Simulation summary

Ba2TlNbO6 in R-3 by GGA-PBEsol -> energy difference ΔE with respect to the I4/m phase 0.26 meV/atom